Simulation summary

r²SCAN+U predicts that YWO4 (Cmmm) has a calculated E_g^dir of 2.47 eV and a calculated fundamental gap including spin–orbit effects of 1.92 eV.